crystal; space group; theory; result
Ba₃AuI₂; C2/m; r2SCAN+rVV10; "mean Bader basin volume (Ba) 31.8 Å³; mean Bader basin volume (Au) 50.0 Å³; mean Bader basin volume (I) 53.5 Å³"
Ca₃PdSn₅; P6̄2m; r2SCAN; "mean Bader basin volume (Ca) 15.0 Å³; mean Bader basin volume (Pd) 24.0 Å³; mean Bader basin volume (Sn) 33.2 Å³"
Tl₄PbSe₃; I4/mcm; r2SCAN+rVV10; "mean Bader basin volume (Tl) 27.1 Å³; mean Bader basin volume (Pb) 25.2 Å³; mean Bader basin volume (Se) 30.7 Å³"
Y₄Pd₆Pt₇; Im3̄m; r2SCAN; "mean Bader basin volume (Y) 13.9 Å³; mean Bader basin volume (Pd) 18.1 Å³; mean Bader basin volume (Pt) 20.0 Å³"
PbSn₃Te₄; Cmmm; r2SCAN+rVV10; "mean Bader basin volume (Pb) 27.4 Å³; mean Bader basin volume (Sn) 26.0 Å³; mean Bader basin volume (Te) 38.4 Å³"
FrHPo; Amm2; r2SCAN+rVV10; "mean Bader basin volume (Fr) 46.3 Å³; mean Bader basin volume (H) 8.7 Å³; mean Bader basin volume (Po) 54.2 Å³"
K₅U₂O₄F₉; C2/c; r2SCAN; "mean Bader basin volume (K) 19.5 Å³; mean Bader basin volume (U) 14.0 Å³; mean Bader basin volume (O) 17.7 Å³; mean Bader basin volume (F) 15.7 Å³"
NaBiZn₂F₈; Cmmm; r2SCAN; "mean Bader basin volume (Na) 7.7 Å³; mean Bader basin volume (Bi) 17.3 Å³; mean Bader basin volume (Zn) 9.1 Å³; mean Bader basin volume (F) 15.3 Å³"
Rh₂Sn₃; P6₃/mmc; r2SCAN; "mean Bader basin volume (Rh) 20.3 Å³; mean Bader basin volume (Sn) 20.5 Å³"
Na₂Mn(SO₄)₂; C2/c; r2SCAN+U; "mean Bader basin volume (Na) 8.7 Å³; mean Bader basin volume (Mn) 10.4 Å³; mean Bader basin volume (S) 3.4 Å³; mean Bader basin volume (O) 15.5 Å³"
NaCuCd₂F₈; Cmmm; r2SCAN; "mean Bader basin volume (Na) 8.4 Å³; mean Bader basin volume (Cu) 7.1 Å³; mean Bader basin volume (Cd) 14.5 Å³; mean Bader basin volume (F) 15.0 Å³"
Ca₂VO₄; P2₁/c; r2SCAN+U; "mean Bader basin volume (Ca) 11.8 Å³; mean Bader basin volume (V) 8.3 Å³; mean Bader basin volume (O) 15.1 Å³"
RbTl₂GaF₆; P2₁/c; r2SCAN; "mean Bader basin volume (Rb) 24.8 Å³; mean Bader basin volume (Tl) 30.5 Å³; mean Bader basin volume (Ga) 6.5 Å³; mean Bader basin volume (F) 15.0 Å³"
K3SiF7; P4/mbm; r2SCAN; "mean Bader basin volume (K) 18.9 Å³; mean Bader basin volume (Si) 2.3 Å³; mean Bader basin volume (F) 14.5 Å³"
PdGaAl; I4mm; r2SCAN; "mean Bader basin volume (Pd) 20.7 Å³; mean Bader basin volume (Ga) 15.7 Å³; mean Bader basin volume (Al) 8.5 Å³"
Rb₂BaZn₂O₄; C2/m; r2SCAN; "mean Bader basin volume (Rb) 27.1 Å³; mean Bader basin volume (Ba) 23.6 Å³; mean Bader basin volume (Zn) 13.3 Å³; mean Bader basin volume (O) 16.8 Å³"
Cs₅Au₂OI; Immm; r2SCAN+rVV10; "mean Bader basin volume (Cs) 38.5 Å³; mean Bader basin volume (Au) 49.9 Å³; mean Bader basin volume (O) 18.2 Å³; mean Bader basin volume (I) 62.1 Å³"
Tb₅S₇; C2/m; r2SCAN; "mean Bader basin volume (Tb) 16.3 Å³; mean Bader basin volume (S) 27.9 Å³"
ordered Mg₀.₄Cd₀.₂Zn₀.₄S; I4̄m2; r2SCAN; "mean Bader basin volume (Mg) 6.3 Å³; mean Bader basin volume (Cd) 20.1 Å³; mean Bader basin volume (Zn) 13.5 Å³; mean Bader basin volume (S) 31.8 Å³"
Zr₃Rh₅; Cmmm; r2SCAN; "mean Bader basin volume (Zr) 12.5 Å³; mean Bader basin volume (Rh) 18.8 Å³"
Ti₂PdAu; P4/mmm; r2SCAN; "mean Bader basin volume (Ti) 10.9 Å³; mean Bader basin volume (Pd) 20.5 Å³; mean Bader basin volume (Au) 22.2 Å³"
CsCaInO₃; Cmcm; r2SCAN; "mean Bader basin volume (Cs) 31.4 Å³; mean Bader basin volume (Ca) 12.3 Å³; mean Bader basin volume (In) 13.3 Å³; mean Bader basin volume (O) 16.2 Å³"
La₂Ir₄Ge₃P; P4̄m2; r2SCAN; "mean Bader basin volume (La) 19.9 Å³; mean Bader basin volume (Ir) 21.3 Å³; mean Bader basin volume (Ge) 14.5 Å³; mean Bader basin volume (P) 15.1 Å³"
Ag₇In₄Ga; C2/m; r2SCAN; "mean Bader basin volume (Ag) 19.2 Å³; mean Bader basin volume (In) 20.8 Å³; mean Bader basin volume (Ga) 18.1 Å³"